Relaxed structures from a DFT study of interstitial O near the interface of SiO2 on the polar faces of GaN

They can include metastable forms and reference structures, such as a clean host or a free molecule. Learned potentials proposed many of the starting structures, and made any amorphous part.

A periodic cell (Ga79H6N75O74Si33), relaxed in r2SCAN:
267
Lattice="11.4786 0 0 -0.4415 11.4701 0 0.483 -0.349 25.1699" pbc="T T T"
N 2.31 8.85 0.418
N 8.467 7.2 0.487
N 4.605 11.115 0.583
N 9.394 4.179 0.687
N 6.256 4.885 0.727
N 3.229 5.735 0.692
N 0.13 6.482 0.69
N 5.417 8.017 0.658
N 1.902 0.46 0.831
N 1.028 3.464 0.823
N 10.721 9.563 0.802
N 7.732 10.361 0.822
N 10.33 1.18 0.882
N 7.205 1.923 0.868
N 4.121 2.721 0.941
Ga 8.022 5.434 1.236
Ga 1.89 7.065 1.246
Ga 10.265 7.736 1.225
Ga 4.08 9.351 1.2
Ga 3.731 0.882 1.336
Ga 11.147 4.739 1.321
Ga 5.002 6.211 1.344
Ga 7.202 8.555 1.294
Ga 1.038 10.089 1.305
Ga 6.766 0.112 1.369
Ga 8.987 2.414 1.397
Ga 2.78 3.997 1.416
Ga 0.579 1.7 1.479
Ga 5.889 3.183 1.495
Ga 9.466 10.882 1.476
N 8.075 5.49 3.247
N 1.903 7.045 3.23
N 10.265 7.774 3.212
N 7.191 8.544 3.245
N 4.1 9.32 3.201
N 6.764 0.124 3.329
N 3.693 0.89 3.316
N 2.787 3.975 3.347
N 11.177 4.718 3.29
N 4.988 6.265 3.281
N 1.032 10.067 3.266
N 0.6 1.671 3.397
N 8.967 2.418 3.362
N 5.882 3.187 3.406
N 9.432 10.835 3.398
Ga 9.409 4.216 3.825
Ga 6.303 4.997 3.937
Ga 3.222 5.771 3.932
Ga 0.127 6.525 3.884
Ga 8.516 7.285 3.892
Ga 5.422 8.053 3.91
Ga 2.36 8.814 3.919
Ga 10.756 9.532 3.941
Ga 1.93 0.37 3.955
Ga 10.313 1.152 4.005
Ga 7.197 1.902 3.993
Ga 4.104 2.676 3.994
Ga 1.029 3.46 3.975
Ga 7.646 10.318 3.959
Ga 4.557 11.078 3.95
O 9.466 4.166 5.793
N 8.507 7.296 5.839
N 1.92 0.367 5.906
N 10.321 1.145 5.945
N 7.198 1.938 5.929
N 4.115 2.69 5.941
N 1.027 3.438 5.901
N 6.299 5.013 5.87
N 3.226 5.758 5.874
N 0.111 6.505 5.858
N 5.436 8.053 5.88
N 2.362 8.819 5.878
N 10.761 9.531 5.893
N 7.65 10.335 5.911
N 4.567 11.089 5.911
Ga 8.062 5.518 6.444
Ga 11.252 4.731 6.548
Ga 1.907 7.035 6.501
Ga 6.769 0.136 6.574
Ga 3.676 0.889 6.555
Ga 0.627 1.652 6.569
Ga 8.955 2.358 6.558
Ga 5.891 3.247 6.578
Ga 2.788 3.982 6.554
Ga 4.978 6.28 6.568
Ga 10.252 7.769 6.559
Ga 7.191 8.562 6.573
Ga 4.124 9.31 6.574
Ga 1.028 10.067 6.574
Ga 9.435 10.793 6.55
N 8.464 5.117 8.154
N 9.001 2.305 8.449
N 1.883 7.048 8.42
N 6.773 0.183 8.524
N 3.671 0.89 8.501
N 0.655 1.632 8.519
N 5.87 3.257 8.516
N 2.782 3.988 8.487
N 11.302 4.65 8.454
N 4.891 6.304 8.512
N 10.237 7.781 8.506
N 7.174 8.653 8.526
N 4.134 9.318 8.542
N 1.032 10.076 8.544
N 9.462 10.759 8.496
Ga 10.341 1.084 9.04
Ga 0.125 6.496 9.014
Ga 4.094 2.704 9.078
Ga 9.581 4.033 9.1
Ga 2.348 8.782 9.139
Ga 4.572 11.127 9.134
Ga 1.948 0.367 9.234
Ga 7.198 1.988 9.152
Ga 1.08 3.405 9.207
Ga 3.16 5.783 9.176
N 7.726 5.792 9.212
Ga 5.473 8.018 9.207
Ga 10.776 9.511 9.227
Ga 7.676 10.397 9.189
Ga 8.489 7.47 9.342
Ga 6.06 5.004 9.376
N 10.269 1.162 10.911
N 0.225 6.517 10.873
N 4.004 2.738 10.956
N 9.432 4.159 11.012
N 7.142 1.977 11.098
N 3.215 5.771 11.1
N 2.393 8.796 11.085
N 7.751 10.39 11.144
N 4.561 11.145 11.117
N 0.947 3.409 11.22
N 5.505 8.04 11.237
N 1.955 0.394 11.285
N 8.56 7.384 11.313
N 10.828 9.489 11.254
N 6.122 4.932 11.366
Ga 8.023 5.459 11.538
Ga 4.151 9.331 11.475
Ga 11.138 4.824 11.613
Ga 6.819 0.181 11.725
Ga 0.464 1.56 11.718
Ga 8.95 2.417 11.677
Ga 10.389 7.597 11.746
Ga 9.563 10.894 11.706
Ga 3.764 1.033 11.755
Ga 5.718 3.111 11.797
Ga 2.753 3.997 11.8
Ga 1.896 7 11.786
Ga 1.119 10.03 11.912
Ga 4.893 6.272 12.021
Ga 7.27 8.648 11.962
O 10.693 5.981 13.083
O 10.973 0.306 13.217
O 4.833 2.01 13.231
H 2.795 3.983 13.324
H 1.682 6.977 13.296
O 8.961 1.984 13.434
O 8.195 5.255 13.381
O 6.656 -0.078 13.479
O 7.324 8.983 13.747
O 1.454 9.777 13.664
O 4.751 6.446 13.832
Si 9.547 5.546 14.172
Si 9.836 0.925 14.271
Si 7.048 10.417 14.445
Si 4.895 2.428 14.825
O 8.496 11.136 14.787
O 5.999 3.637 14.859
O 3.536 10.663 14.945
O 10.03 4.247 14.992
O 3.096 8.101 14.989
Si 2.356 9.533 14.958
Si 3.887 6.707 15.165
O 9.532 6.833 15.173
O 3.439 2.92 15.326
O 2.79 5.507 15.362
O 10.588 1.689 15.48
O 0.919 3.574 15.681
O 5.369 1.233 15.791
O 6.079 10.303 15.753
Si 10.84 3.229 15.938
Si 2.444 4.04 15.942
O 7.319 5.832 15.97
Si 4.695 11.108 15.995
Si 6.73 4.311 16.144
O 1.5 9.67 16.308
Si 8.473 6.936 16.375
O 4.752 6.817 16.573
O 8.156 8.513 16.645
O 7.848 3.289 16.7
O 10.463 9.877 16.848
O 5.581 4.45 17.287
O 10.304 3.351 17.48
O 2.595 4.08 17.531
Si 0.457 9.627 17.508
Si 8.985 9.642 17.478
O 4.163 10.807 17.492
O 8.072 10.963 17.678
O 9.08 6.438 17.797
Si 5.239 5.936 17.862
Si 8.771 3.198 18.039
O 0.519 8.188 18.279
O 0.85 10.819 18.553
O 6.58 6.433 18.673
O 8.528 1.814 18.821
Si 2.715 4.855 18.924
O 4.04 5.797 18.933
Si 4.83 -0.168 19.015
Si 7.966 0.311 18.98
Si 8.118 5.969 19.02
O 9.353 9.196 19.003
O 6.375 0.278 19.127
O 8.315 4.36 19.085
O 1.429 5.807 19.177
O 3.944 1.169 19.277
Si 0.979 7.311 19.566
O 2.847 3.659 19.985
O 3.991 10.062 20.006
Si 1.15 -0.139 20.089
O 2.263 8.036 20.226
O 1.616 1.392 20.335
Si 3.091 2.102 20.302
O 8.101 11.071 20.329
O 8.6 6.627 20.408
Si 9.391 10.105 20.354
O 10.648 11.109 20.513
O 11.223 7.161 20.627
Si 2.845 9.371 20.93
O 1.635 10.437 21.062
Si 9.755 7.369 21.264
O 9.439 8.947 21.468
O 3.958 2.194 21.663
O 5.367 0.036 22.304
O 3.247 8.929 22.451
Si 4.845 1.47 22.783
O 9.657 6.741 22.785
O 5.742 8.953 23.372
O 4.931 4.464 23.484
O 11.073 4.583 23.524
O 2.337 5.033 23.532
O 1.127 7.643 23.488
O 6.061 2.231 23.552
O 9.792 2.216 23.606
O 8.377 4.406 23.621
O 6.979 6.551 23.629
O 1.139 1.185 23.713
Ga 5.613 10.692 23.75
O 7.802 -0.256 23.776
O 4.282 6.905 23.774
O 8.325 8.624 23.823
Si 2.295 8.695 23.762
O 9.927 10.638 23.799
O 3.718 1.014 23.932
Ga 6.614 3.998 23.942
Ga 0.775 5.893 23.896
Si 8.535 7.037 23.913
O 1.642 10.191 23.862
Si 9.805 3.757 24.027
Ga 10.875 0.877 24.074
Si 3.785 5.376 24.064
Si 5.742 7.554 24.056
Si 2.327 0.269 24.241
Si 8.458 10.162 24.22
H 7.656 1.535 25.012
H 1.525 3.056 24.97
H 11.152 9.34 24.956
H 4.68 2.392 25.096

A periodic cell (Ga79H6N75O74Si33), relaxed in r2SCAN:
267
Lattice="11.4786 0 0 -0.4415 11.4701 0 0.483 -0.349 25.1699" pbc="T T T"
N 2.291 8.853 0.422
N 8.456 7.219 0.467
N 9.396 4.16 0.646
N 3.179 5.731 0.627
N 5.41 8.053 0.601
N 4.591 11.114 0.581
N 6.239 4.882 0.713
N 0.103 6.475 0.688
N 1.882 0.459 0.84
N 7.215 1.9 0.849
N 1.006 3.466 0.839
N 10.703 9.561 0.826
N 7.722 10.348 0.832
N 10.315 1.185 0.897
N 4.076 2.715 0.922
Ga 8.046 5.434 1.155
Ga 4.946 6.25 1.215
Ga 1.864 7.062 1.243
Ga 10.247 7.733 1.249
Ga 4.065 9.351 1.203
Ga 3.709 0.875 1.344
Ga 11.119 4.736 1.348
Ga 7.186 8.543 1.31
Ga 1.02 10.089 1.319
Ga 6.755 0.099 1.377
Ga 8.978 2.429 1.425
Ga 5.864 3.129 1.409
Ga 2.758 4.011 1.417
Ga 0.562 1.704 1.5
Ga 9.45 10.888 1.494
N 8.113 5.492 3.137
N 4.914 6.319 3.11
N 1.886 7.046 3.232
N 10.235 7.77 3.242
N 4.086 9.32 3.209
N 6.75 0.111 3.337
N 3.675 0.894 3.324
N 5.867 3.147 3.342
N 11.148 4.719 3.308
N 7.175 8.518 3.27
N 1.013 10.071 3.28
N 0.581 1.68 3.419
N 8.949 2.435 3.378
N 2.775 3.987 3.353
N 9.408 10.843 3.417
Ga 6.295 4.999 3.485
Ga 9.372 4.239 3.949
Ga 3.237 5.784 3.929
Ga 0.113 6.521 3.898
Ga 8.484 7.233 3.932
Ga 5.397 8.02 3.92
Ga 2.343 8.813 3.923
Ga 10.732 9.534 3.946
Ga 1.91 0.377 3.966
Ga 10.285 1.167 4.027
Ga 7.189 1.894 3.997
Ga 4.093 2.689 3.987
Ga 1.007 3.478 3.993
Ga 7.627 10.298 3.971
Ga 4.538 11.077 3.957
O 5.976 5.54 5.174
N 1.891 0.38 5.921
N 7.18 1.887 5.939
N 4.088 2.698 5.944
N 1.014 3.458 5.927
N 9.388 4.236 5.908
N 3.216 5.777 5.894
N 0.117 6.52 5.877
N 8.495 7.249 5.908
N 5.395 8.084 5.916
N 2.34 8.831 5.893
N 10.739 9.553 5.902
N 7.635 10.299 5.929
N 4.539 11.104 5.925
N 10.283 1.159 5.974
N 6.366 4.934 6.439
Ga 8.936 2.449 6.547
Ga 11.165 4.723 6.534
Ga 1.89 7.042 6.51
Ga 10.261 7.789 6.542
Ga 6.759 0.104 6.576
Ga 3.644 0.898 6.56
Ga 0.593 1.672 6.57
Ga 5.852 3.116 6.641
Ga 2.765 4.004 6.563
Ga 7.173 8.525 6.582
Ga 4.095 9.336 6.586
Ga 1.008 10.079 6.578
Ga 9.408 10.813 6.553
Ga 8.155 5.507 6.709
Ga 4.911 6.342 6.666
N 1.922 7.043 8.444
N 6.767 0.126 8.539
N 3.641 0.903 8.517
N 0.606 1.664 8.53
N 8.921 2.448 8.48
N 2.727 4.011 8.51
N 11.147 4.706 8.483
N 10.259 7.795 8.501
N 9.432 10.804 8.506
N 5.846 3.186 8.582
N 4.958 6.301 8.63
N 7.195 8.543 8.557
N 4.121 9.324 8.565
N 1.014 10.088 8.559
N 8.077 5.506 8.659
Ga 10.269 1.165 9.03
Ga 0.154 6.516 9.014
Ga 4.041 2.722 9.105
Ga 4.543 11.135 9.146
Ga 1.907 0.391 9.236
Ga 7.178 1.925 9.179
Ga 0.984 3.454 9.196
Ga 9.395 4.198 9.183
Ga 6.263 4.985 9.25
Ga 3.194 5.773 9.228
Ga 2.333 8.793 9.156
Ga 10.748 9.538 9.218
Ga 7.674 10.329 9.187
Ga 8.519 7.291 9.25
Ga 5.455 8.046 9.256
N 10.233 1.175 10.91
N 0.222 6.515 10.881
N 3.978 2.757 10.986
N 7.135 1.943 11.122
N 9.368 4.188 11.115
N 3.212 5.757 11.15
N 2.373 8.794 11.106
N 7.741 10.358 11.139
N 4.535 11.151 11.133
N 0.903 3.423 11.22
N 8.513 7.271 11.223
N 1.93 0.402 11.295
N 6.217 4.951 11.277
N 5.484 8.059 11.275
N 10.793 9.48 11.261
Ga 4.122 9.343 11.517
Ga 11.114 4.835 11.631
Ga 6.802 0.149 11.733
Ga 0.436 1.567 11.715
Ga 8.928 2.403 11.708
Ga 5.723 3.115 11.746
Ga 10.355 7.59 11.699
Ga 9.54 10.899 11.699
Ga 3.747 1.043 11.769
Ga 2.709 3.99 11.833
Ga 8.019 5.44 11.792
Ga 1.885 7.001 11.816
Ga 7.273 8.615 11.929
Ga 1.095 10.032 11.926
Ga 4.915 6.262 11.981
O 10.647 6.035 13.079
O 10.963 0.314 13.206
O 4.891 2.035 13.23
H 1.652 6.963 13.322
H 2.693 3.912 13.356
O 6.657 -0.173 13.474
O 8.946 1.979 13.469
O 8.192 5.297 13.583
O 7.421 8.932 13.722
O 1.486 9.786 13.671
O 4.815 6.362 13.808
Si 9.838 0.917 14.284
Si 9.616 5.572 14.262
Si 7.087 10.351 14.439
Si 4.974 2.427 14.83
O 8.512 11.113 14.787
O 6.072 3.641 14.881
O 3.186 8.089 14.902
Si 2.405 9.506 14.948
O 10.15 4.242 14.983
O 3.564 10.656 14.965
Si 3.943 6.677 15.13
O 2.822 5.496 15.334
O 9.639 6.829 15.284
O 3.526 2.919 15.352
O 10.605 1.672 15.491
O 0.994 3.504 15.701
O 6.112 10.239 15.745
O 5.451 1.206 15.766
Si 2.505 4.029 15.942
Si 10.907 3.201 15.954
O 7.378 5.854 16.039
Si 4.749 11.087 15.993
Si 6.789 4.324 16.169
O 1.554 9.57 16.308
Si 8.531 6.955 16.442
O 4.792 6.796 16.547
O 7.917 3.307 16.711
O 8.2 8.534 16.655
O 10.514 9.885 16.851
O 5.634 4.451 17.306
O 10.362 3.351 17.491
O 2.646 4.117 17.527
Si 0.505 9.602 17.507
Si 9.034 9.664 17.485
O 4.224 10.808 17.497
O 8.124 10.989 17.682
Si 5.281 5.944 17.86
O 9.129 6.481 17.869
Si 8.828 3.211 18.058
O 0.531 8.177 18.3
O 0.922 10.805 18.529
O 6.613 6.443 18.688
O 8.573 1.829 18.839
Si 2.762 4.877 18.927
O 4.078 5.831 18.928
Si 4.878 -0.171 19.025
Si 8.014 0.323 18.994
O 9.387 9.205 19.006
O 6.423 0.277 19.14
O 8.365 4.374 19.099
Si 8.146 5.983 19.062
O 1.472 5.813 19.198
O 3.995 1.169 19.283
Si 1.002 7.31 19.589
O 2.916 3.672 19.972
O 4.029 10.055 20.009
Si 1.197 -0.122 20.055
O 2.271 8.061 20.247
O 1.64 1.421 20.268
Si 3.123 2.11 20.285
O 8.149 11.081 20.339
Si 9.439 10.115 20.355
O 8.605 6.64 20.456
O 10.697 11.12 20.475
O 11.242 7.136 20.64
Si 2.87 9.394 20.944
O 1.685 10.49 21.056
Si 9.785 7.376 21.286
O 9.503 8.962 21.472
O 3.943 2.189 21.673
O 5.376 0.039 22.291
O 3.233 8.957 22.474
Si 4.832 1.458 22.784
O 9.679 6.761 22.809
O 5.745 8.963 23.291
O 4.921 4.476 23.444
O 11.061 4.576 23.486
O 2.315 5.058 23.45
O 1.109 7.644 23.493
O 6.036 2.229 23.562
O 9.789 2.201 23.56
O 8.365 4.387 23.602
O 6.984 6.563 23.603
O 1.13 1.199 23.725
O 4.284 6.913 23.741
Ga 5.607 10.687 23.743
O 7.792 -0.246 23.793
O 8.308 8.648 23.793
Si 2.267 8.704 23.772
O 9.921 10.643 23.818
O 3.708 0.979 23.924
Ga 6.599 3.995 23.912
Ga 0.751 5.888 23.889
Si 8.532 7.068 23.905
O 1.593 10.191 23.871
Si 9.802 3.738 23.993
Si 3.758 5.385 24.004
Si 5.742 7.577 24.003
Ga 10.866 0.884 24.091
Si 2.305 0.265 24.249
Si 8.451 10.171 24.232
H 7.7 1.487 24.994
H 1.495 3.051 24.986
H 11.134 9.335 24.979
H 4.594 2.377 25.075

A periodic cell (Ga79H6N75O74Si33), relaxed in r2SCAN:
267
Lattice="11.4786 0 0 -0.4415 11.4701 0 0.483 -0.349 25.1699" pbc="T T T"
N 2.3 8.851 0.416
N 8.463 7.203 0.488
N 4.597 11.114 0.586
N 9.39 4.175 0.676
N 6.253 4.876 0.734
N 3.222 5.735 0.702
N 0.114 6.478 0.695
N 5.412 8.009 0.672
N 1.89 0.459 0.832
N 1.009 3.464 0.828
N 10.71 9.562 0.814
N 7.725 10.352 0.824
N 10.319 1.183 0.891
N 7.207 1.913 0.872
N 4.106 2.716 0.937
Ga 8.029 5.429 1.228
Ga 1.874 7.067 1.243
Ga 10.254 7.735 1.242
Ga 4.069 9.35 1.198
Ga 3.718 0.878 1.339
Ga 11.127 4.737 1.347
Ga 7.203 8.547 1.304
Ga 1.028 10.09 1.31
Ga 6.761 0.104 1.374
Ga 8.983 2.426 1.421
Ga 2.761 3.991 1.411
Ga 4.997 6.201 1.351
Ga 0.566 1.701 1.49
Ga 5.88 3.162 1.48
Ga 9.455 10.886 1.484
N 8.084 5.49 3.22
N 1.888 7.054 3.221
N 10.244 7.773 3.232
N 4.083 9.321 3.195
N 6.753 0.108 3.331
N 3.678 0.891 3.319
N 2.767 3.971 3.34
N 11.153 4.718 3.304
N 4.993 6.245 3.309
N 7.193 8.531 3.254
N 1.018 10.071 3.271
N 0.585 1.676 3.409
N 8.955 2.43 3.372
N 5.87 3.162 3.398
N 9.415 10.84 3.406
Ga 6.344 4.96 3.842
Ga 3.191 5.769 3.905
Ga 0.113 6.521 3.894
Ga 8.502 7.256 3.922
Ga 5.413 8.066 3.884
Ga 2.345 8.817 3.925
Ga 10.74 9.536 3.941
Ga 1.913 0.376 3.961
Ga 10.293 1.162 4.017
Ga 7.199 1.883 3.997
Ga 4.083 2.681 3.986
Ga 1.006 3.471 3.992
Ga 9.388 4.228 3.953
Ga 7.636 10.305 3.968
Ga 4.541 11.08 3.954
O 6.442 4.863 5.759
N 3.179 5.774 5.835
N 5.415 8.082 5.841
N 1.901 0.385 5.913
N 7.19 1.892 5.929
N 4.094 2.721 5.939
N 1.017 3.461 5.923
N 9.381 4.224 5.902
N 0.101 6.518 5.861
N 8.471 7.248 5.889
N 2.341 8.834 5.885
N 10.739 9.545 5.894
N 7.633 10.297 5.923
N 4.542 11.101 5.914
N 10.296 1.148 5.961
Ga 8.952 2.431 6.539
Ga 11.161 4.723 6.528
Ga 4.895 6.343 6.462
Ga 1.873 7.054 6.516
Ga 10.247 7.783 6.536
Ga 9.409 10.807 6.547
Ga 6.757 0.104 6.572
Ga 3.654 0.908 6.559
Ga 0.601 1.674 6.565
Ga 5.868 3.155 6.579
Ga 2.769 4.022 6.57
Ga 8.097 5.493 6.617
Ga 7.161 8.521 6.581
Ga 4.093 9.325 6.593
Ga 1.007 10.085 6.577
N 5.409 5.726 8.082
N 1.76 7.106 8.427
N 6.775 0.082 8.528
N 3.628 0.972 8.506
N 0.611 1.673 8.52
N 8.954 2.412 8.465
N 5.923 3.072 8.501
N 2.726 4.054 8.509
N 11.173 4.696 8.469
N 4.483 6.77 8.53
N 10.185 7.806 8.488
N 7.155 8.529 8.546
N 4.055 9.466 8.55
N 9.423 10.795 8.495
N 8.158 5.434 8.556
N 0.984 10.118 8.551
Ga 10.291 1.143 9.023
Ga 0.061 6.528 9.008
Ga 4.077 2.788 9.069
Ga 9.448 4.157 9.147
Ga 2.305 8.82 9.137
Ga 4.523 11.213 9.144
Ga 1.911 0.411 9.225
Ga 7.226 1.851 9.152
Ga 1 3.455 9.191
Ga 3.031 5.845 9.233
Ga 8.459 7.248 9.209
Ga 10.731 9.532 9.208
Ga 7.676 10.302 9.181
Ga 6.434 4.798 9.256
Ga 5.39 8.2 9.258
N 10.238 1.166 10.902
N 0.195 6.513 10.872
N 3.995 2.779 10.957
N 7.142 1.934 11.101
N 9.364 4.181 11.086
N 2.359 8.801 11.092
N 7.739 10.352 11.13
N 4.529 11.176 11.13
N 0.899 3.42 11.214
N 6.227 4.942 11.235
N 3.17 5.757 11.157
N 8.486 7.255 11.19
N 1.93 0.409 11.286
N 5.467 8.098 11.284
N 10.783 9.476 11.255
Ga 4.096 9.372 11.529
Ga 11.107 4.831 11.619
Ga 6.799 0.144 11.726
Ga 3.741 1.066 11.747
Ga 0.436 1.568 11.711
Ga 8.933 2.396 11.691
Ga 5.73 3.105 11.736
Ga 10.328 7.587 11.678
Ga 9.536 10.895 11.693
Ga 2.707 3.988 11.827
Ga 8.023 5.433 11.784
Ga 1.855 7.017 11.817
Ga 4.898 6.276 11.917
Ga 7.263 8.612 11.921
Ga 1.087 10.037 11.918
O 10.627 6.021 13.067
O 10.97 0.312 13.198
O 4.897 2.04 13.216
H 2.692 3.844 13.345
H 1.594 6.996 13.319
O 8.953 1.978 13.455
O 6.223 11.282 13.466
O 8.182 5.279 13.574
O 7.449 8.925 13.713
O 1.499 9.794 13.661
O 4.819 6.341 13.757
Si 9.844 0.916 14.273
Si 9.606 5.56 14.254
Si 7.101 10.342 14.429
Si 4.98 2.418 14.82
O 8.52 11.113 14.778
O 6.08 3.63 14.876
O 3.202 8.075 14.865
Si 2.418 9.491 14.934
O 10.143 4.235 14.98
O 3.577 10.639 14.961
Si 3.958 6.659 15.088
O 3.533 2.906 15.348
O 2.833 5.483 15.298
O 9.637 6.82 15.273
O 10.608 1.668 15.484
O 5.459 1.194 15.75
O 0.996 3.501 15.68
O 6.128 10.228 15.736
Si 10.911 3.197 15.945
Si 2.509 4.024 15.92
O 7.389 5.837 16.037
Si 4.764 11.074 15.983
Si 6.798 4.308 16.165
O 1.57 9.538 16.299
Si 8.538 6.944 16.438
O 4.807 6.775 16.508
O 7.923 3.289 16.708
O 8.211 8.524 16.655
O 10.53 9.867 16.846
O 5.641 4.438 17.3
O 10.371 3.346 17.485
O 2.638 4.125 17.505
Si 0.522 9.58 17.5
Si 9.05 9.651 17.482
O 4.245 10.796 17.49
O 8.145 10.979 17.679
Si 5.288 5.937 17.836
O 9.139 6.471 17.865
Si 8.838 3.202 18.053
O 0.54 8.156 18.296
O 0.942 10.782 18.523
O 6.618 6.437 18.671
O 8.589 1.821 18.837
Si 2.771 4.871 18.91
O 4.079 5.835 18.899
Si 4.899 -0.188 19.018
Si 8.034 0.313 18.991
O 9.403 9.193 19.004
O 6.444 0.261 19.138
O 8.369 4.366 19.092
Si 8.149 5.975 19.054
O 1.478 5.797 19.209
O 4.016 1.151 19.275
Si 1.006 7.295 19.591
O 2.943 3.659 19.945
Si 1.22 -0.136 20.047
O 4.051 10.037 20.002
O 2.276 8.051 20.243
O 1.661 1.408 20.255
Si 3.146 2.098 20.272
O 8.173 11.074 20.337
Si 9.458 10.102 20.353
O 8.606 6.631 20.45
O 10.721 11.101 20.472
O 11.245 7.125 20.642
Si 2.889 9.379 20.937
O 1.712 10.483 21.052
Si 9.785 7.363 21.287
O 9.508 8.95 21.473
O 3.966 2.185 21.66
O 5.366 0.026 22.308
O 3.258 8.935 22.465
Si 4.842 1.46 22.786
O 9.675 6.744 22.809
O 5.743 8.949 23.391
O 4.926 4.456 23.495
O 11.07 4.575 23.512
O 2.332 5.032 23.545
O 1.13 7.636 23.484
O 6.056 2.223 23.557
O 9.786 2.212 23.592
O 8.371 4.399 23.617
O 6.983 6.551 23.638
O 1.13 1.186 23.713
O 7.798 -0.256 23.78
O 4.285 6.898 23.78
O 8.326 8.628 23.808
Si 2.289 8.697 23.764
O 9.924 10.641 23.807
Ga 5.61 10.69 23.76
O 3.709 1.007 23.928
Ga 6.611 3.99 23.944
Ga 0.764 5.888 23.903
Si 8.538 7.044 23.92
O 1.627 10.19 23.858
Si 9.802 3.751 24.021
Ga 10.866 0.881 24.086
Si 3.782 5.373 24.073
Si 5.743 7.548 24.068
Si 2.315 0.267 24.24
Si 8.455 10.162 24.223
H 7.67 1.521 25.015
H 1.497 3.057 24.974
H 11.139 9.335 24.967
H 4.658 2.384 25.092
